Simulation summary

a mean-field microkinetic model on r²SCAN+rVV10//rev-vdW-DF2 (worse than guessing on published processes) run on Rh(111) surface under thermal ALD of Rh with RhH(PF₃)₄, O₂ and NH₃ supplied in turn, doses: 10 Pa for 2 s then 100 Pa for 10 s then 100 Pa for 10 s, with 5 s purges (remark: this model missed its lab check; the slab's lower magnetic state isn't used; no growth of Rh, with solid RhO2 favoured; that may be false, as this functional puts deposition too far uphill; the precursor alone deposits more if its residues can form a compound; not yet steady) finished: net Rh growth per cycle (400 °C) = 0.12 atoms/nm²